Crystal, Symmetry, Method, Remark, Formation enthalpy [eV atom⁻¹]
NaHZr2O5, "Cm, monoclinic", BLYP, doubtful: it includes the strain energy of another functional's geometry, -2.90